Within GGA-PBEsol, the (010) face of Fr₂N₂Br (C2/m) (5.0 Å slab) is found to have a work function φ of 1.75 eV.
The (100) face of BiYBa (I4/mmm) (4.9 Å slab) was studied in r²SCAN, where its work function φ equals 2.81 eV.
Within GGA-PBEsol, the (110) face of Nb₈TaTi₂ (C2/m) (8.6 Å slab) is found to have a work function φ of 3.86 eV.
The (010) face of Sc₆As₂S (C2/m) (3.7 Å slab) was studied in HSE, where its work function φ equals 2.85 eV.
Within r²SCAN, the (11-20) surface of Sr2Zn2GeSn (P-6m2) (6.7 Å film) is found to have a work function φ of 3.79 eV.
An atomically thin sheet of TiHf₂Se₄Te₂ (C2/m) (2L) was studied in HSE06+D3(BJ), where its work function φ equals 5.03 eV.
Within HSE, a (100) film of HfMn2P2 (about 8 Å thick (on the ordered crystal's own axes), with Re for the outermost Mn) is found to have a work function φ of 4.76 eV.
Within r²SCAN, the (110) face of Zn₂PtCo (Fm3̄m) (10.4 Å slab) is found to have a work function φ of 4.79 eV.
Within HSE, a (001) film of Nb2Cu (about 9 Å thick, with Zr for the outermost Nb) is found to have a work function φ of 4.08 eV.
Within LDA, the (010) face of Al₂CoSi₂ (C2/m) (5.5 Å slab) is found to have a work function φ of 4.94 eV.
The (110) face of InHf₅ (P4/mmm) (8.8 Å slab) was studied in MS-B86bl, where its work function φ equals 3.77 eV.
The (001) face of Ga₂PtHf₂ (C2/m) (8.6 Å slab) was studied in GGA-PBEsol, where its work function φ equals 4.04 eV.